{"compound": "trigonal MgCd₂HgSe₄", "space_group": "No. 156", "method": "PET-OMat-S (machine-learned potential)", "elastic constant C44 [GPa]": 13.79, "Poisson's ratio (Hill average)": 0.346, "longitudinal speed of sound in a polycrystal [km/s]": 3.465, "transverse speed of sound in a polycrystal [km/s]": 1.683, "elastic Debye temperature [K]": 182.4}
{"compound": "trigonal GeSi₁₁", "space_group": "No. 157", "method": "PET-OMAD-S (machine-learned potential)", "elastic constant C44 [GPa]": 40.23, "Poisson's ratio (Hill average)": 0.256, "Vickers hardness (empirical estimate) [GPa]": 7.351, "longitudinal speed of sound in a polycrystal [km/s]": 7.537, "transverse speed of sound in a polycrystal [km/s]": 4.317, "elastic Debye temperature [K]": 524.2}
{"compound": "NbRu4Al3", "space_group": "P4/mmm", "method": "PET-OMAD-S (machine-learned potential)", "elastic constant C44 [GPa]": 108.4, "Poisson's ratio (Hill average)": 0.290, "longitudinal speed of sound in a polycrystal [km/s]": 6.348, "transverse speed of sound in a polycrystal [km/s]": 3.453, "elastic Debye temperature [K]": 478.9}
{"compound": "tetragonal FeCu₈", "space_group": "No. 139", "method": "EAM (force field)", "elastic constant C44 [GPa]": 74.28, "Poisson's ratio (Hill average)": 0.354, "longitudinal speed of sound in a polycrystal [km/s]": 4.720, "transverse speed of sound in a polycrystal [km/s]": 2.245, "elastic Debye temperature [K]": 329.7}
{"compound": "cubic Hf₃Sn", "space_group": "No. 221", "method": "DFT-r2SCAN", "elastic constant C44 [GPa]": 90.41, "Poisson's ratio (Hill average)": 0.292, "longitudinal speed of sound in a polycrystal [km/s]": 3.919, "transverse speed of sound in a polycrystal [km/s]": 2.124, "elastic Debye temperature [K]": 254.0}
{"compound": "YTiNbIr2", "space_group": "I-4m2", "method": "PET-OMAD-S (machine-learned potential)", "elastic constant C44 [GPa]": 35.87, "Poisson's ratio (Hill average)": 0.371, "longitudinal speed of sound in a polycrystal [km/s]": 4.552, "transverse speed of sound in a polycrystal [km/s]": 2.060, "elastic Debye temperature [K]": 257.6}
{"compound": "Hf3GaC2", "space_group": "P63/mmc", "method": "PET-MAD-S 1.6 (machine-learned potential)", "elastic constant C44 [GPa]": 126.2, "Poisson's ratio (Hill average)": 0.196, "longitudinal speed of sound in a polycrystal [km/s]": 5.285, "transverse speed of sound in a polycrystal [km/s]": 3.250, "elastic Debye temperature [K]": 433.8}
{"compound": "tetragonal CsFe₂Bi₂", "space_group": "No. 139", "method": "PET-OMat-S (machine-learned potential)", "elastic constant C44 [GPa]": 23.83, "Poisson's ratio (Hill average)": 0.274, "longitudinal speed of sound in a polycrystal [km/s]": 2.815, "transverse speed of sound in a polycrystal [km/s]": 1.570, "elastic Debye temperature [K]": 173.4}
{"compound": "rhombohedral Rh₃Co₂", "space_group": "No. 166", "method": "MACE-MPA-0 (machine-learned potential)", "elastic constant C44 [GPa]": 107.4, "Poisson's ratio (Hill average)": 0.282, "longitudinal speed of sound in a polycrystal [km/s]": 6.174, "transverse speed of sound in a polycrystal [km/s]": 3.399, "elastic Debye temperature [K]": 477.5}
{"compound": "rhombohedral barium silicofluoride", "space_group": "No. 148", "method": "PET-MAD-S 1.6 (machine-learned potential)", "elastic constant C44 [GPa]": 16.19, "Poisson's ratio (Hill average)": 0.249, "longitudinal speed of sound in a polycrystal [km/s]": 3.420, "transverse speed of sound in a polycrystal [km/s]": 1.977, "elastic Debye temperature [K]": 274.2}
{"compound": "trigonal RbNaAg₂Te₂", "space_group": "No. 164", "method": "PET-MAD-S 1.6 (machine-learned potential)", "elastic constant C44 [GPa]": 11.93, "Poisson's ratio (Hill average)": 0.264, "longitudinal speed of sound in a polycrystal [km/s]": 2.887, "transverse speed of sound in a polycrystal [km/s]": 1.635, "elastic Debye temperature [K]": 174.3}
{"compound": "MgHf2B6", "space_group": "P6/mmm", "method": "PET-OMat-S (machine-learned potential)", "elastic constant C44 [GPa]": 190.3, "Poisson's ratio (Hill average)": 0.139, "longitudinal speed of sound in a polycrystal [km/s]": 7.630, "transverse speed of sound in a polycrystal [km/s]": 4.940, "elastic Debye temperature [K]": 752.2}
{"compound": "hexagonal LiGaC", "space_group": "No. 194", "method": "PET-OMAD-S (machine-learned potential)", "elastic constant C44 [GPa]": 22.08, "Poisson's ratio (Hill average)": 0.264, "longitudinal speed of sound in a polycrystal [km/s]": 5.951, "transverse speed of sound in a polycrystal [km/s]": 3.371, "elastic Debye temperature [K]": 483.9}
{"compound": "tetragonal AgIn₅", "space_group": "No. 123", "method": "PET-OMAD-S (machine-learned potential)", "elastic constant C44 [GPa]": 5.30, "Poisson's ratio (Hill average)": 0.435, "longitudinal speed of sound in a polycrystal [km/s]": 2.604, "transverse speed of sound in a polycrystal [km/s]": 0.882, "elastic Debye temperature [K]": 104.1}
{"compound": "tetragonal Zr₄MoN₄", "space_group": "No. 87", "method": "PET-OMAD-S (machine-learned potential)", "elastic constant C44 [GPa]": 103.4, "Poisson's ratio (Hill average)": 0.272, "longitudinal speed of sound in a polycrystal [km/s]": 6.980, "transverse speed of sound in a polycrystal [km/s]": 3.904, "elastic Debye temperature [K]": 558.4}
{"compound": "NbCr3C4", "space_group": "Pm-3m", "method": "DFT-PBEsol", "elastic constant C44 [GPa]": 107.5, "largest spin moment on one atom [μB]": 1.303, "magnetocrystalline anisotropy (positive for an easy axis) [meV/atom]": 0.000, "magnetocrystalline anisotropy per volume (positive for an easy axis) [MJ/m³]": 0.000, "orbital moment of the most magnetic element [μB]": -0.016, "Poisson's ratio (Hill average)": 0.257}
{"compound": "rhombohedral Y₆MoO₁₂", "space_group": "No. 148", "method": "MACE-MPA-0+D3(BJ) (machine-learned potential)", "elastic constant C44 [GPa]": 68.42, "Poisson's ratio (Hill average)": 0.305, "longitudinal speed of sound in a polycrystal [km/s]": 6.592, "transverse speed of sound in a polycrystal [km/s]": 3.489, "elastic Debye temperature [K]": 485.4}
{"compound": "tetragonal W₃Cr₂", "space_group": "No. 123", "method": "PET-OMat-S (machine-learned potential)", "elastic constant C44 [GPa]": 107.7, "Poisson's ratio (Hill average)": 0.304, "longitudinal speed of sound in a polycrystal [km/s]": 5.358, "transverse speed of sound in a polycrystal [km/s]": 2.843, "elastic Debye temperature [K]": 389.1}
{"compound": "BaLaO6I", "space_group": "P312", "method": "SevenNet-0 (machine-learned potential)", "elastic constant C44 [GPa]": 26.15, "Poisson's ratio (Hill average)": 0.320, "longitudinal speed of sound in a polycrystal [km/s]": 4.505, "transverse speed of sound in a polycrystal [km/s]": 2.316, "elastic Debye temperature [K]": 293.0}
{"compound": "ZrTiFe2Ir2Ga2", "space_group": "P-4m2", "method": "PET-OMat-S (machine-learned potential)", "elastic constant C44 [GPa]": 97.78, "Poisson's ratio (Hill average)": 0.296, "longitudinal speed of sound in a polycrystal [km/s]": 5.279, "transverse speed of sound in a polycrystal [km/s]": 2.840, "elastic Debye temperature [K]": 388.8}
{"compound": "tetragonal CuGaBr₄", "space_group": "No. 82", "method": "PET-MAD-S 1.6 (machine-learned potential)", "elastic constant C44 [GPa]": 12.61, "Poisson's ratio (Hill average)": 0.229, "longitudinal speed of sound in a polycrystal [km/s]": 2.261, "transverse speed of sound in a polycrystal [km/s]": 1.340, "elastic Debye temperature [K]": 142.6}
{"compound": "trigonal GaB₂NP₂", "space_group": "No. 156", "method": "SevenNet-0 (machine-learned potential)", "elastic constant C44 [GPa]": 31.66, "Poisson's ratio (Hill average)": 0.344, "Vickers hardness (empirical estimate) [GPa]": 6.381, "longitudinal speed of sound in a polycrystal [km/s]": 6.805, "transverse speed of sound in a polycrystal [km/s]": 3.316, "elastic Debye temperature [K]": 483.8}
{"compound": "trigonal W₂Ru₇Ni", "space_group": "No. 156", "method": "SevenNet-0 (machine-learned potential)", "elastic constant C44 [GPa]": 30.16, "Poisson's ratio (Hill average)": 0.446, "longitudinal speed of sound in a polycrystal [km/s]": 4.821, "transverse speed of sound in a polycrystal [km/s]": 1.504, "elastic Debye temperature [K]": 210.6}
{"compound": "trigonal ZrTiC₂", "space_group": "No. 164", "method": "PET-OMat-S (machine-learned potential)", "elastic constant C44 [GPa]": 164.9, "Poisson's ratio (Hill average)": 0.209, "longitudinal speed of sound in a polycrystal [km/s]": 8.731, "transverse speed of sound in a polycrystal [km/s]": 5.296, "elastic Debye temperature [K]": 768.6}
{"compound": "tetragonal NbZn₂Tl", "space_group": "No. 123", "method": "PET-MAD-S 1.6 (machine-learned potential)", "elastic constant C44 [GPa]": 72.95, "Poisson's ratio (Hill average)": 0.288, "longitudinal speed of sound in a polycrystal [km/s]": 4.214, "transverse speed of sound in a polycrystal [km/s]": 2.300, "elastic Debye temperature [K]": 295.8}
{"compound": "tetragonal Nb₅Ir₄Pd", "space_group": "No. 123", "method": "MACE-MPA-0 (machine-learned potential)", "elastic constant C44 [GPa]": 103.0, "Poisson's ratio (Hill average)": 0.318, "longitudinal speed of sound in a polycrystal [km/s]": 5.206, "transverse speed of sound in a polycrystal [km/s]": 2.689, "elastic Debye temperature [K]": 353.8}
{"compound": "rhombohedral LiSc₄Co₂", "space_group": "No. 166", "method": "PET-OMat-S (machine-learned potential)", "elastic constant C44 [GPa]": 30.33, "Poisson's ratio (Hill average)": 0.384, "longitudinal speed of sound in a polycrystal [km/s]": 4.943, "transverse speed of sound in a polycrystal [km/s]": 2.147, "elastic Debye temperature [K]": 275.4}
{"compound": "tetragonal TiMnPt₂", "space_group": "No. 123", "method": "PET-OMat-S (machine-learned potential)", "elastic constant C44 [GPa]": 137.7, "Poisson's ratio (Hill average)": 0.247, "longitudinal speed of sound in a polycrystal [km/s]": 4.838, "transverse speed of sound in a polycrystal [km/s]": 2.804, "elastic Debye temperature [K]": 382.1}
{"compound": "InGa5AsBi5", "space_group": "P3m1", "method": "PET-MAD-S 1.6 (machine-learned potential)", "elastic constant C44 [GPa]": 22.56, "Poisson's ratio (Hill average)": 0.262, "longitudinal speed of sound in a polycrystal [km/s]": 3.349, "transverse speed of sound in a polycrystal [km/s]": 1.903, "elastic Debye temperature [K]": 199.6}
{"compound": "tetragonal ScS₄", "space_group": "No. 124", "method": "DFT-PBEsol", "elastic constant C44 [GPa]": 24.99, "Poisson's ratio (Hill average)": 0.212, "longitudinal speed of sound in a polycrystal [km/s]": 5.860, "transverse speed of sound in a polycrystal [km/s]": 3.543, "elastic Debye temperature [K]": 435.3}
{"compound": "trigonal ZrMoN₂", "space_group": "No. 156", "method": "PET-OMat-S (machine-learned potential)", "elastic constant C44 [GPa]": 137.9, "Poisson's ratio (Hill average)": 0.402, "longitudinal speed of sound in a polycrystal [km/s]": 6.471, "transverse speed of sound in a polycrystal [km/s]": 2.615, "elastic Debye temperature [K]": 395.3}
{"compound": "trigonal Hf₄TiS₅Se₅", "space_group": "No. 156", "method": "SevenNet-0+D3(BJ) (machine-learned potential)", "elastic constant C44 [GPa]": 13.59, "Poisson's ratio (Hill average)": 0.262}